HSE06 (partly with r2SCAN force constants) + T-matrix and Boltzmann transport predicts that P on O's site in wurtzite ZnO (space group P63mc) (charge -1, no free-carrier scattering, 1e20 defects/cm³, averaged over directions) (remark: the same calculation in r2SCAN missed its lab check on dopants that give free carriers; the defect's scattering is probably a little low; the change in the bonds probably reaches beyond the atoms calculated) has a lattice thermal conductivity at 300 K with defect scattering from force-constant changes only of 39.1 W/m-K.
DFT-HSE06 predicts that (In, La)-codoped w-AlN with In on 12.5% and La on 12.5% of cation sites (zero stress, one Al36In6La6N48 special quasirandom structure (SQS), single-domain) (remark: not checked against measurements) has a piezoelectric tensor component e33 of 1.52 C/m2, a piezoelectric tensor component e31 of -0.61 C/m2, a piezoelectric tensor component e15 of -0.50 C/m2 and an effective piezoelectric stress coefficient e31,f of a clamped film of -1.16 C/m2.
harmonic transition-state theory on r2SCAN+rVV10//rev-vdW-DF2 gives the reaction Ru(EtCp)(dmpd)* → Ru(dmpd)* + (EtCp)* on Ru(0001) precovered with 5.0 O per nm² (1.59 nm² cell, dmpd: 2,4-dimethylpentadienyl) (remark: the same calculation in rev-vdW-DF2 missed its lab check on clean surfaces' barriers; the saddle is mainly another motion than the bond's breaking; may be too fast, as any rise to the separated fragments isn't counted) a 200 °C forward rate constant, log10(k/s⁻¹) of -6.5, a 300 °C forward rate constant, log10(k/s⁻¹) of -3.1, a 400 °C forward rate constant, log10(k/s⁻¹) of -0.7 and a common logarithm of the reaction probability per surface collision from the gas phase at 300 °C, layer blocking not included of -4.3.
CCSD(T)//ωB97X-D3(BJ) predicts that the gas-phase dissociative ionization e⁻ + MoCp(OH) → Mo(OH) + Cp⁺ + 2 e⁻ (remark: not checked against measurements; a large triples correction) has a thermodynamic threshold energy at 0 K of 12.65 eV.
scalar-relativistic Hartree-Fock gives a neutral P atom interacting with a neutral Os atom in vacuum (lowest-lying state found, central collision (b = 0), energy in the centre-of-mass frame) (remark: not checked against measurements) a distance of closest approach r0 at E = 1000 eV of 0.578 Å and a distance of closest approach r0 at E = 3000 eV of 0.4065 Å.
B2GP-PLYP-D3(BJ)//ωB97X-D3(BJ) predicts that the gas-phase ion-pair formation e⁻ + W(O)Me2 → W(O)Me⁺ + CH3⁻ + e⁻ (remark: not checked against measurements; a ground state's spin is unsure) has a thermodynamic threshold energy at 0 K of 10.70 eV.
LAK on r2SCAN geometries predicts that an O atom (of a hydroxyl; neighbours Ga at 1.95 Å (which has 5 O), In at 2.28 Å (6 O); H at 0.964 Å; 0.96 Å from the defect) at interstitial H (charge -1; as a hydroxyl; nearest metals Ga at 2.4 Å, Zn at 2.8 Å, In at 2.9 Å, Ga at 3.0 Å and Ga at 3.2 Å) in amorphous InGaZnO4 of low density (5.24 g/cm³) (remark: such values missed their lab check; a learned potential made the glass; it may ionize in a larger cell; metals trap two of the electrons, and in HSE06 such forms are almost never as stable as charge +1; includes a lasting rearrangement of the glass) has a ¹⁷O quadrupolar coupling constant C_Q of -7.37 MHz and an EFG tensor asymmetry of 0.73.
r2SCAN+rVV10 gives the etch step *Al + *OH + HBr(g) → *Al-Br + H2O(g) (HBr turning OH into H2O) on amorphous Al2O3 with 7.2 OH per nm² (1.11 nm² cell) (remark: not checked against measurements; a higher saddle may lie on the way; a lower path may exist; one patch of a glass that a learned potential made; other bonds change too; the saddle covers only a later part of the step; the surface is metastable, as it has a lower form) a transition-state energy relative to the initial state of the path of 0.02 eV and an energy of the transition state relative to the isolated reactants of -0.65 eV.
DFT-HSE06 gives the hydrogen interstitial in ZnSe (ground-state configuration in each charge state) (remark: not checked against measurements) a formation energy relative to the unstrained crystal at -1.5% hydrostatic volume strain, charge +1, Fermi energy at the valence band edge of 94 meV, a formation energy relative to the unstrained crystal at +1.5% hydrostatic volume strain, charge +1, Fermi energy at the valence band edge of -92 meV, a strain-induced change in formation energy of the defect in charge state +1 with the Fermi level at the valence band maximum, most favourable orientation, (001) biaxial strain of +2% of -19 meV, a change in defect formation energy at -1% strain under uniaxial stress along [110] for charge state +1, most favorable orientation, Fermi level at the VBM of 62 meV and a change in defect formation energy at +1% strain under uniaxial stress along [110] for charge state +1, most favorable orientation, Fermi level at the VBM of -13 meV.
LAK on r2SCAN geometries predicts that an In atom (bonded to 5 O; 3.95 Å from the defect) at an O vacancy holding one H (charge +1; as H on metal; the missing O was bonded to 2 In, 1 Ga and 1 Zn; nearest metals In at 2.1 Å, Zn at 2.2 Å, In at 2.2 Å, Ga at 2.4 Å and In at 3.6 Å) in amorphous In-Ga-Zn oxide (In:Ga:Zn = 10:1:1) (remark: such values missed their lab check, which had only other elements; a learned potential made the glass) has a ¹¹⁵In nuclear quadrupole coupling constant (C_Q) of 194 MHz.
ωB97M-V/SMD//B3LYP-D4 gives In–P bond cleavage in In(OH)2(H2O)-PH2 (a cluster model of InP) by HF2⁻ in aqueous solution (pathway with the entering group first bound to the metal, at 1 M etchant with 3 more explicit waters) (remark: this method missed its lab check; includes the metal's uptake of water; the metal may hold too few waters) an electronic complexation energy (reactant complex minus separated reactants) of -104.1 kJ/mol, an electronic energy of the first transition state (In-F bond formation) relative to the separated reactants of -74.0 kJ/mol, an electronic energy of the first intermediate (bond intact, new non-water ligand on the metal) relative to the separated reactants of -114.3 kJ/mol, a second-step (H transfer) transition-state electronic energy relative to the reactants at infinite separation of -21.1 kJ/mol, an electronic energy ΔE of intermediate 2 measured from the isolated reactants, with the bond retained and a new non-aqua ligand on the metal of -65.6 kJ/mol and an electronic energy of TS3 (In-P bond cleavage) relative to the separated reactants of -58.7 kJ/mol.
DFT-PBEsol predicts that layered hexagonal (held flat) AlN with Sc on 50% of the cation sites, with the dopants filling whole columns along c (stress-free, Al24Sc24N48 cell) has a lattice constant a of 3.489 Å and a c of 4.361 Å.
rev-vdW-DF2 gives an adlayer of atomic Br on Hf/N-terminated HfN(100) (1.03 nm² cell) (remark: not checked against measurements; lies above a mixture of thinner and denser layers in rev-vdW-DF2; the program warned about an electronic state) an E_form per adsorbate (mean, 6.8 nm⁻², Br2(g) reference) of -2.64 eV.
LC-ωPBE-D3(BJ)/SMD//B3LYP-D4 gives aqueous Ta-O scission with NH3 as the etching species (TaO(OH)2-OTaO(OH)2 cluster for Ta2O5) (pathway with the entering group first bound to the metal, at 1 M etchant with 3 more explicit waters) (remark: this method missed its lab check; includes the metal's uptake of water; the metal may hold too few waters; forms with a further bridge, which can be much lower, were left out) a G(reactant complex) − G(separated reactants) at 25 °C of -79.6 kJ/mol, a free energy of the Ta–N bond-forming transition state TS1 relative to the isolated reactants at 25 °C of -18.4 kJ/mol, a Gibbs free energy of the intermediate (bond intact, new non-water ligand on the metal) relative to the separated reactants at 25 °C of -86.5 kJ/mol, a Gibbs free energy change ΔG on going from the separated reactants to the second TS (Ta–O scission) at 25 °C of -14.7 kJ/mol and a free energy of the product complex with respect to the isolated reactants at 25 °C of -50.8 kJ/mol.
DFT-HSE06 gives an indium-for-aluminum substitution in AlN (electrically neutral) an In–N distance to the 3 nearest N neighbors of 2.08 Å, a spring constant along the In–N axis for each of the 3 nearest N atoms of 11.3 eV/Å², a d(In–N) for the 4th nearest N atom of 2.11 Å and a bond-stretching force constant k between In and its 4th closest N atom of 9.4 eV/Å².
HSE06 on r2SCAN geometries predicts that an O atom (bonded to 2 In, 1 Ga and 1 Zn; to 2 In and 1 Ga without the defect; 3.46 Å from the defect) at an O vacancy (charge 0; the missing O was bonded to 1 In and 3 Zn; nearest metals In at 1.6 Å, Zn at 1.8 Å, Zn at 2.3 Å, Zn at 2.4 Å and Ga at 3.6 Å) in In-Ga-Zn oxide (amorphous, 1:1:2 metal atomic ratio) (remark: such values missed their lab check; a learned potential made the glass) has a ¹⁷O quadrupolar coupling constant C_Q of 4.35 MHz.
r2SCAN+rVV10 predicts that a shorted capacitor of tetragonal (P4mm) PbTiO3 (001) between TiN(001) electrodes (17 cation planes thick, ending in TiO2, rock-salt TiN strained to fit the film, abrupt single-domain model, at the interface that the polarization points toward) (remark: not checked against measurements; the electrode is strained by up to 8.1%) has a d(outermost film cations–first electrode plane) of 2.07 Å, a vertical buckling in the electrode's terminating layer at the interface of 0.29 Å, an areal Bader charge density of the nearer half of the electrode of 2.22 e/nm², a mean Bader charge on the outermost oxygen atoms of the film of -1.30 e and a height of the film's outermost O atom relative to its last cation plane of -0.07 Å.
transition-state theory on r2SCAN+rVV10 gives MoCl5 adsorbed on a full inhibitor layer of methanethiol (bound by MeSH → CH3S* + ½ H2; 8.1 per nm²) on W (110), bare (surface cell area 1.48 nm², p = 10 Pa) (remark: not checked against measurements; each molecule is taken to wait as the bound ion; the adsorbed precursor is ionized, so this holds only at about one per cell; with estimated vibrations) a common logarithm of the fraction of sites occupied by the intact molecule at equilibrium at 400 °C, disregarding reactions of 0.0.
LAK with a full core hole on r2SCAN geometries gives an O atom (neighbours Zn at 1.98 Å (which has 4 O), In at 2.05 Å (4 O), Zn at 2.10 Å (4 O), In at 2.12 Å (6 O)) in In-Ga-Zn oxide (amorphous, 2:1:2 metal atomic ratio) (quenched, defect-free, sample ID 2, 1 eV broadening applied, energy calibrant: measured ZnO peak) (remark: not checked against measurements; a learned potential made the glass) an oxygen K-edge photoabsorption cross section at peak 1 of 2 of 1.06 Mb and an O K-edge XAS intensity at the top of peak 2 of 2 (as a cross section) of 0.75 Mb.
PBEsol + non-self-consistent spin-orbit coupling on rescaled r2SCAN geometries gives a free-standing 3.04 nm thick (110) film of Ta (space group Im-3m) (13 atomic layers, 300 K, current along [1-1-1]) (remark: not checked against measurements; a lower magnetic state may have been missed) a ballistic conductance per width G/W at -0.2 eV relative to the Fermi level of 60.7 G₀/nm, a ballistic conductance per width G/W at -0.1 eV relative to the Fermi level of 59.0 G₀/nm, a ballistic conductance per width G/W at +0.1 eV relative to the Fermi level of 51.9 G₀/nm and a ballistic conductance per width G/W at +0.2 eV relative to the Fermi level of 49.1 G₀/nm.
DD-RSH-CAM predicts that Er on In's site in zinc-blende InAs (space group F-43m) (remark: this method missed its lab check) has an only thermodynamically stable charge state of 0.00 e.
rev-vdW-DF2 gives acac/Cu(111) (1.41 nm² cell, acac: acetylacetonate) (remark: not checked against measurements) an E_f/adsorbate (mean) at 5.0 per nm², gas references CH4, H2O and H2 of 5.55 eV.
HSE06 on r2SCAN+rVV10 geometries gives polar orthorhombic (Pca21) Hf0.5Zr0.5O2 with Y on 3.12% of the cation sites, Ga on 3.12% of the cation sites and compensating vacancies on 1.56% of the O sites (stress-free, one quasi-random Hf15Zr15YGaO63 cell) (remark: not checked against measurements) a theoretical energy gap (counting any defect levels) of 5.08 eV.
rev-vdW-DF2 gives CpTiCl3* + AlI2* → CpTiCl2* + AlClI2* on the Al-terminated Al3Ti(110) surface (remark: this method missed its lab check; the program warned about an electronic state; the path may rise further; only an estimate, as no saddle converged) a transition-state energy relative to the separately adsorbed reactants of 0.15 eV.